When monoclinic double perovskite IrCoSr2O6 in C2/m is calculated with r2SCAN+U, the density ρ is 7.04 g/cm^3 and the ΔE vs. competing phases is -23 meV per atom.

We ran DFT (r2SCAN) on orthorhombic CoNa4O4 in Cmcm and found that its maximum local moment m_max is 2.99 Bohr magnetons, its net magnetization is 0.00 T and its energy of the lowest non-ferromagnetic order relative to the ferromagnetic state is -18.9 meV per magnetic atom.

We ran DFT (r2SCAN) on monoclinic MnLa2K2Te5 in Cm and found that its maximum local moment m_max is 4.49 Bohr magnetons, its net magnetization is 0.00 T and its energy of the lowest non-ferromagnetic order relative to the ferromagnetic state is -44 meV per magnetic atom.

When Li2RuO3 in C2/c is calculated with DFT (r2SCAN), the maximum local moment m_max is 1.15 Bohr magnetons, the net magnetization is 0.44 T, the magnitude of the spin polarization at the Fermi level is 100 % and the energy of the lowest non-ferromagnetic order relative to the ferromagnetic state is 6 meV per magnetic atom.

When ScIr4InAs in P4/mmm is calculated with DFT (r2SCAN), the calculated band-gap energy is 0.00 eV.

When orthorhombic Cs2S2 in Immm is calculated with G0W0 with the Bethe-Salpeter equation (from r2SCAN) (remark: estimated for the indirect exciton, with the direct one at 2.93 eV), the calculated optical band gap (G0W0-BSE) is 2.72 eV.

When monoclinic Ni2AgCl6 in C2/m is calculated with DFT (r2SCAN), the ΔHf is -0.86 eV/atom.

We ran DFT (r2SCAN) on tetragonal MnMgBaGe2 in I-4m2 and found that its maximum local moment m_max is 4.12 Bohr magnetons, its net magnetization is 0.00 T, its magnitude of the spin polarization at the Fermi level is 0.0 % and its energy of the lowest non-ferromagnetic order relative to the ferromagnetic state is -7 meV per magnetic atom.

When TiTaTe4 in P-31m is calculated with r2SCAN+rVV10, the volume per atom is 27.4 Å3/atom.

We ran DFT (r2SCAN) on cubic WYbBa2O6 in Fm-3m and found that its bulk modulus B is 137 GPa.

When Ta4PbAs3 in Pmm2 is calculated with DFT (r2SCAN), the magnetic moment per atom is 0.00 μ_B/atom.

We ran DFT (r2SCAN) on orthorhombic PtPd5Ba5 in Amm2 and found that its volume per atom is 29.1 Å3/atom.